Simulation summary

According to r2SCAN, Nb2RhSi2 (niobium rhodium silicide) (space group C2/m) has a mean interband ε2 from 800 to 2500 nm of 38. At the r2SCAN level, BaCaCuGe3 (space group Fmmm) shows a mean interband ε2 from 800 to 2500 nm of 15.